crystal  symmetry  theory  result
hexagonal KLaO₂  P6₃/mmc, No. 194  r2SCAN meta-GGA  shortest La–O bond length 2.46 angstrom; shortest K–O bond length 2.88 angstrom
monoclinic SrS₂  C2/c, No. 15  r2SCAN+rVV10  shortest S–S distance 2.12 angstrom; shortest Sr–S bond length 3.00 angstrom
cubic Rb₂LiBiF₆  Fm-3m, No. 225  r2SCAN meta-GGA  shortest Li–F bond length 2.08 angstrom; shortest Bi–F bond length 2.26 angstrom; shortest Rb–F bond length 3.06 angstrom
tetragonal Co₂O(PO₄)  I4₁/amd, No. 141  r2SCAN+U  shortest P–O bond length 1.54 angstrom; shortest Co–O bond length 2.02 angstrom
orthorhombic Tb₃WB₇  Cmcm, No. 63  r2SCAN meta-GGA  shortest B–B distance 1.80 angstrom; shortest W–B bond length 2.33 angstrom; shortest Tb–B bond length 2.65 angstrom
Dy2NiSn6  Cmmm  r2SCAN meta-GGA  shortest Ni–Sn bond length 2.67 angstrom; shortest Sn–Sn distance 2.93 angstrom; shortest Dy–Sn bond length 3.16 angstrom
BeMnSi2O6  C2/c  r2SCAN+U  shortest Si–O bond length 1.61 angstrom; shortest Be–O bond length 1.63 angstrom; shortest Mn–O bond length 2.10 angstrom
tetragonal LaMg₈Pd₄  I4/mmm, No. 139  r2SCAN meta-GGA  shortest Mg–Pd bond length 2.77 angstrom; shortest La–Mg bond length 3.21 angstrom
monoclinic Sc₂IBr₂  C2/m, No. 12  r2SCAN+rVV10  shortest Sc–Br bond length 2.65 angstrom; shortest Sc–I bond length 2.86 angstrom
monoclinic Na₃Dy₂BiTe₆  C2/m, No. 12  r2SCAN+rVV10  shortest Dy–Te bond length 3.08 angstrom; shortest Bi–Te bond length 3.12 angstrom; shortest Na–Te bond length 3.19 angstrom
orthorhombic Ba₂Pt(OH)₈  Pbca, No. 61  r2SCAN meta-GGA  shortest O–H bond length 0.96 angstrom; shortest Pt–O bond length 2.01 angstrom; shortest Ba–O bond length 2.72 angstrom
monoclinic K₂(H₃PO₄)(SeO₄)  Pc, No. 7  r2SCAN meta-GGA  shortest H–O bond length 1.02 angstrom; shortest P–O bond length 1.48 angstrom; shortest Se–O bond length 1.63 angstrom; shortest K–O bond length 2.71 angstrom
monoclinic Cs₂KLaF₆  P2₁/c, No. 14  r2SCAN meta-GGA  shortest La–F bond length 2.33 angstrom; shortest K–F bond length 2.61 angstrom; shortest Cs–F bond length 3.01 angstrom
orthorhombic KCuZrTeS₂  Cmcm, No. 63  r2SCAN+rVV10  shortest Cu–S bond length 2.27 angstrom; shortest Cu–Te bond length 2.58 angstrom; shortest Zr–S bond length 2.59 angstrom; shortest K–S bond length 3.18 angstrom
rhombohedral Ra₂AsBr  R-3m, No. 166  r2SCAN+rVV10  shortest Ra–As bond length 3.34 angstrom; shortest Ra–Br bond length 3.61 angstrom
orthorhombic BaSr₁₄Mg  Amm2, No. 38  r2SCAN meta-GGA  shortest Sr–Mg bond length 4.12 angstrom; shortest Sr–Sr distance 4.16 angstrom; shortest Ba–Sr bond length 4.18 angstrom
tetragonal Ca₃Cu₂  P4/mbm, No. 127  r2SCAN meta-GGA  shortest Cu–Cu distance 2.44 angstrom; shortest Ca–Cu bond length 3.10 angstrom
monoclinic MgCdP₂O₇  C2, No. 5  r2SCAN meta-GGA  shortest P–O bond length 1.51 angstrom; shortest Mg–O bond length 2.06 angstrom; shortest Cd–O bond length 2.20 angstrom
hexagonal Sc₅Rh₃  P6₃/mcm, No. 193  r2SCAN meta-GGA  shortest Sc–Rh bond length 2.73 angstrom
cubic La₆Pd₁₃Cd₄  Im-3m, No. 229  r2SCAN meta-GGA  shortest Pd–Cd bond length 2.78 angstrom; shortest La–Pd bond length 2.95 angstrom
orthorhombic Sr₃Pt₂Zn₃  Cmcm, No. 63  r2SCAN meta-GGA  shortest Pt–Zn bond length 2.57 angstrom; shortest Sr–Zn bond length 3.11 angstrom
trigonal Dy₂CF₂  P-3m1, No. 164  r2SCAN meta-GGA  shortest Dy–F bond length 2.37 angstrom; shortest Dy–C bond length 2.51 angstrom
tetragonal KNaPdH₄  I-4m2, No. 119  r2SCAN meta-GGA  shortest Pd–H bond length 1.64 angstrom; shortest K–H bond length 2.69 angstrom; shortest Na–H bond length 2.69 angstrom
orthorhombic BaCa₂IrO₅  Immm, No. 71  r2SCAN meta-GGA  shortest Ir–O bond length 1.90 angstrom; shortest Ca–O bond length 2.29 angstrom; shortest Ba–O bond length 2.89 angstrom